DFT results

Crystal, Symmetry, System, Theory, Remark, Result
amorphous In-Ga-Zn-O (In:Ga:Zn = 10:1:1), -, "O atom (neighbours In at 2.10 Å (which has 6 O), Ga at 2.11 Å (5 O), In at 2.16 Å (6 O), In at 2.17 Å (6 O)), non-defective cell, melt-quench realization 2, spectrum broadened by 1 eV, photon energies calibrated using the experimental ZnO peak", r²SCAN with half a core hole, such values missed their lab check; a learned potential made the glass, onset of the O K-edge absorption (where the cross-section reaches 0.25 Mb) 531.77 eV; centroid of the O K-edge absorption (over 528 to 548 eV) 538.69 eV; peak energy of the O K-edge absorption (1st of 3 peaks) 534.7 eV; peak energy of the O K-edge absorption (2nd of 3 peaks) 540.0 eV; peak energy of the O K-edge absorption (3rd of 3 peaks) 544.0 eV
H atom elimination from CH2(SiCl3)2 upon gas-phase electron capture to leave the SiCl3CHSiCl3⁻ anion, -, parent molecule: bis(trichlorosilyl)methane, PBE0-D3(BJ)//ωB97X-D3(BJ), not checked against measurements, thermochemical threshold energy at 0 K 0.77 eV
gas-phase dissociative ionization e⁻ + InMe2(SH) → InMe2 + SH⁺ + 2 e⁻, -, -, r²SCAN-D4//ωB97X-D3(BJ), not checked against measurements, thermochemical threshold energy at 0 K 13.68 eV
interstitial O2 molecule in amorphous In-Ga-Zn oxide (In:Ga:Zn = 2:1:1), -, "at a site beside a void where it rests at charge 0 as a triplet O2 molecule, with O bonded to no metal, and O bonded to Zn at 2.38 Å, In at 2.63 Å", HSE06 (relaxed in HSE06), "a learned potential made the glass; not checked against measurements, and a related check on crystals missed; one site in one model", transition level below conduction band (0/-2) 0.73 eV; transition level below conduction band (0/-1) 0.61 eV; transition level below conduction band (-1/-2) 0.85 eV
amorphous SiO2 with 4.1 OH per nm², -, "reaction Mo(CO)6 → Mo(CO)5* + CO at a full inhibitor layer of (dimethylamino)trimethylsilane (bound by SiMe3(NMe2) + H* → SiC3H9* + C2H7N; 2.8 per nm²), 1.45 nm² cell", r²SCAN+rVV10, one patch of a glass that a learned potential made; the slab has a lower form, Bader charge of the reacting O atom at the transition state -1.68 e; Bader charge of the reacting Mo atom at the transition state 1.40 e; Bader charge of the reacting C atom at the transition state 1.18 e
"antipolar orthorhombic (Pbca) HfO2 with Ce on 12.5% of the cation sites, with the dopants filling adjacent cation planes in turn, normal to the polar phase's a axis", -, "stress-free, Hf28Ce4O64 cell", r²SCAN+rVV10, -, shortest edge of the pseudocubic cell 5.048 Å; middle edge of the pseudocubic cell 5.094 Å; longest edge of the pseudocubic cell 5.266 Å
amorphous Al2O3, -, "reaction Al-O + H2O → Al-OH + H-O of one molecule with one Al-O bond, at one 1.95 Å bond picked as typical, with the attacked Al bonded to 5 O, and the leaving O to 3 Al at angles of 98° and 121° to the bond", r²SCAN+rVV10, a learned potential made the glass; other bonds change too; includes a lasting rearrangement of the glass, zero-point correction to the energy of the molecule beside the bond before it reacts (relative to the free gas and the empty glass) 0.15 eV; zero-point correction to the reaction energy (from the free gas and the empty glass) 0.16 eV
Ge, -, "complex of carbon on a lattice site and interstitial hydrogen (C_Ge–H_i), spin state with total moment 1 μB for defect charge 0 and 0 μB for defect charge -1, metastable form of the defect at charge -1", DD-r²SCAN + one-dimensional multiphonon theory with HSE06 coupling, "such values missed their lab check badly, and real capture can be far faster", direct multiphonon capture cross-section at 300 K (electron capture at charge 0) 3.8e-14 cm²
isolated neutral H–Nb atom pair, -, for the lowest-energy unrestricted determinant found, scalar-relativistic r²SCAN, -, expectation value of S² (0.25 Å apart) 12; expectation value of S² (0.3 Å apart) 12; expectation value of S² (0.35 Å apart) 12; expectation value of S² (0.4 Å apart) 6.01; expectation value of S² (0.45 Å apart) 6.01; expectation value of S² (0.5 Å apart) 6.00
bond scission of LaBr⁺ in vacuum leading to separated La⁺ and Br, -, -, ωB97M-V//ωB97X-D3(BJ), "not checked against measurements; includes a large, rough spin-orbit shift; an atom's spin-orbit lowering may be too small", dissociation energy at 0 K 4.25 eV
"Ru (0001), bare", -, "reaction RuO4 → RuO3* + O* at a full inhibitor layer of aniline (bound by aniline → C6H6N* + ½ H2; 1.9 per nm²), less one molecule per cell,, supercell area of 1.57 nm²", rev-vdW-DF2//r²SCAN+rVV10, not checked against measurements; an unconfirmed saddle, "transition-state energy (relative to the separated reactants) -4.64 eV; shift of the transition-state energy by the inhibitor (inhibited less uninhibited surface, each at its best site) -0.10 eV"
Os-Al compound OsAl, Pm-3m, "N_i migration, at the highest-energy saddle point for 3D diffusion, N coordinated by 3 Al and 2 Os", r2SCAN meta-GGA, -, shortest N-Al distance 1.79 Å; shortest N-Os distance 1.90 Å; distance of N from the nearest ideal Al site 1.48 Å; length of N's hop 2.12 Å
gas-phase dissociative ionization e⁻ + InEt2 → InEt + C2H5⁺ + 2 e⁻, -, -, ωB97M-V//ωB97X-D3(BJ), not checked against measurements, thermochemical threshold energy at 0 K 8.92 eV
interstitial H in a-InGaZnO4 cooled at a rate of 270 K ps⁻¹, -, "in charge state -1, bonded as H–O(Ga)2 with O–Ga distances 1.96, 1.99 Å, next O 1.72 Å from H", r2SCAN meta-GGA, a learned potential made the glass; this method's wavenumbers just missed their lab check, harmonic O-H stretch wavenumber 3364 cm-1; O-H bond length 0.982 Å; Bader charge of H 0.62 e
glassy In2O3, -, "In atom (bonded to 5 O; 2.78 Å from the defect) at interstitial H (charge +1; as a hydroxyl; nearest metals In at 2.5 Å, In at 2.6 Å, In at 2.7 Å, In at 2.8 Å and In at 3.0 Å)", LAK on r²SCAN geometries, "such values missed their lab check, which had only other elements; a learned potential made the glass; the sign means little, as η is near 1", quadrupole coupling C_Q of ¹¹⁵In 192 MHz
ring cleavage of surface-bound cyclo[C(CC)CHCHCHCH] to give the open-chain species CHCHCHCHCCC* on Mo(110), -, -, optB88-vdW//rev-vdW-DF2, the same calculation in rev-vdW-DF2 missed its lab check, activation barrier from the adsorbed reactant 0.98 eV